Computed values

Within r2SCAN+rVV10, Tb2CeCs2Se6 (C2/m) is found to have an electron DOS effective mass of 32 m_e, a NC (300 K) of 4.6e+21 cm⁻³, an E_CB2 − E_CB1 of 0.16 eV, an effective mass of holes of 1.4 m_e, a mh* (DOS) of 3.1 m_e and an effective density of states at the valence band edge at 300 K of 1.4e+20 cm⁻³.
Ni2RhPtGe2 (P4mm) was studied in DFT-r2SCAN, where its NN Ni–Ge separation equals 2.37 Å, its NN Rh–Ge separation equals 2.42 Å and its NN Pt–Ge separation equals 2.44 Å.
Within DFT-r2SCAN, Ga3NiSr (Cmcm) is found to have an optical absorption per unit volume of a small spherical particle in water between 400 and 700 nm of 19 μm²/μm³ and an optical absorption per unit volume of a small spherical particle in water between 700 and 1350 nm of 4.8 μm²/μm³.
Zn3CoSr (Pm-3m) was studied in DFT-r2SCAN (remark: With all its spins parallel, the crystal lies 37 meV per spin above this order in r2SCAN, which is far less than in the model. So its spins don't follow the model, and none of these values can be relied on), where its ΘCW equals -250 K.
Within DFT-r2SCAN, RhNiFe2 (Cmmm) is found to have a Js of 1.84 T and a P(EF) of -67 %.
Within r2SCAN shifted to the HSE06 gap + spin-orbit coupling, Bi2SrSe4 (R-3m) is found to have an index of refraction at 589 nm for light polarized perpendicular to the c-axis of 4.01 and a refractive index along the c axis at 589 nm of 3.87.
Ce2CaPN5 (I4/mcm) was studied in DFT-r2SCAN, where its Vzz(Ca) equals -2.20 ×10²¹ V/m², its asymmetry parameter η of the Ca EFG tensor equals 0.00, its absolute value of eQV_zz/h at the calcium nucleus equals 2.17 MHz, its highest ν_NQR(Ca) equals 0.465 MHz, its Vzz(P) equals -1.41 ×10²¹ V/m² and its asymmetry parameter η of the P EFG tensor equals 0.00.
Within DFT-r2SCAN, ZnMg2La3 (Cmmm) is found to have a mean atoms-in-molecules (AIM) basin volume for La of 30.4 Å³, a mean atoms-in-molecules (AIM) basin volume for Mg of 27.7 Å³ and a mean atoms-in-molecules (AIM) basin volume for Zn of 30.9 Å³.
Au3LaGe (Cm) was studied in DFT-r2SCAN, where its volume per atom equals 21.7 A^3/atom.
Mo4WV3 (P4/mmm) was studied in DFT-r2SCAN, where its Im ε_inter at ħω = 3 eV equals 21 and its Im ε_inter at ħω = 5 eV equals 16.
Within DFT-r2SCAN, Au5Ag (Cmmm) is found to have a DOS at the Fermi level of 0.26 per eV per atom.
Within DFT-r2SCAN, LaPd6In6 (Immm) is found to have a Vzz(La) of -7.18 ×10²¹ V/m², an asymmetry parameter η of the La EFG tensor of 0.29, an absolute value of eQV_zz/h at the lanthanum nucleus of 35.8 MHz and a highest ν_NQR(La) of 7.60 MHz.
Within DFT-r2SCAN, ScY3La (C2/c) is found to have a La 5d partial density of states at the Fermi level per eV per La atom of 0.71, a La 4f partial density of states at the Fermi level per eV per La atom of 0.076, an Y 4d partial density of states at the Fermi level per eV per Y atom of 0.76 and a Sc 3d partial density of states at the Fermi level per eV per Sc atom of 0.81.
RuCsP4O12 (P21) was studied in DFT-r2SCAN, where its magnetization M equals 0.06 μB per atom.
Within r2SCAN+rVV10, PuSrNaCl6 (P-31c) is found to have a Js of 0.22 T.
Ir3NiY4 (Pmmm) was studied in DFT-r2SCAN, where its Y 4d orbital occupancy per atom equals 2.1, its barycentre of the filled part of the Y 4d band referenced to the Fermi energy equals -2.69 eV, its Ni 3d orbital occupancy per atom equals 8.9, its barycentre of the filled part of the Ni 3d band referenced to the Fermi energy equals -1.64 eV, its Ir 5d orbital occupancy per atom equals 8.1 and its barycentre of the filled part of the Ir 5d band referenced to the Fermi energy equals -2.56 eV.